First-principles data

crystal & case & functional & effective coordination of N atoms & average bond distance of N to its bonded neighbors [Å] \\
\hline
zinc and titanium co-doped GaN, hexagonal BN-like polymorph with planarity enforced, 16.7% and 16.7% of cation sites respectively & clamped to the wurtzite phase's (0001) plane at -2% biaxial strain, one quasi-random Ga32Zn8Ti8N48 cell & r²SCAN+rVV10 & 3.2 & 1.847 \\
Sr/Sn co-doped zinc-blende AlN (12.5% Sr and 12.5% Sn, as fractions of cation sites) & stress-free, one quasi-random Al36Sr6Sn6N48 cell & r²SCAN+rVV10 & 3.5 & 1.931 \\
layered hexagonal (held flat) AlN with Li on 8.33% of the cation sites and V on 8.33% of the cation sites & stress-free, one quasi-random Al40Li4V4N48 cell & r²SCAN+rVV10 & 4.5 & 1.937 \\
rock-salt AlN co-doped with 6.25 at.% Mg and 2.08 at.% W (cation basis) & stress-free, one quasi-random Al44Mg3WN48 cell & r²SCAN+rVV10 & 5.9 & 2.027 \\
rock-salt AlN co-doped with 12.5 at.% In and 12.5 at.% Y (cation basis) & stress-free, one quasi-random Al36In6Y6N48 cell & r²SCAN+rVV10 & 5.3 & 2.091 \\
zinc blende AlN with Ga on 16.7% of the cation sites and Gd on 16.7% of the cation sites & stress-free, one quasi-random Al32Ga8Gd8N48 cell & r²SCAN+rVV10 & 3.6 & 1.933 \\
Li/Nb co-doped zinc-blende GaN (4.17% Li and 4.17% Nb, as fractions of cation sites) & stress-free, one quasi-random Ga44Li2Nb2N48 cell & r²SCAN+rVV10 & 3.9 & 1.948 \\
rock salt AlN with Ga on 4.17% of the cation sites and La on 4.17% of the cation sites & stress-free, one quasi-random Al44Ga2La2N48 cell & r²SCAN+rVV10 & 5.6 & 2.040 \\
rock salt Al0.67Sc0.33N with As on 8.33% of the anion sites & stress-free, one quasi-random Al32Sc16N44As4 cell & r²SCAN+rVV10 & 5.1 & 2.073 \\
zinc blende GaN with Sr on 16.7% of the cation sites and Sn on 16.7% of the cation sites & stress-free, one quasi-random Ga32Sr8Sn8N48 cell & r²SCAN+rVV10 & 3.4 & 1.993 \\
rock-salt AlN co-doped with 16.7 at.% Zn and 16.7 at.% Ge (cation basis) & stress-free, one quasi-random Al32Zn8Ge8N48 cell & r²SCAN+rVV10 & 5.8 & 2.044 \\
rock-salt GaN co-doped with 12.5 at.% Li and 25 at.% Si (cation basis) & stress-free, one quasi-random Ga30Si12Li6N48 cell & r²SCAN+rVV10 & 5.0 & 2.011 \\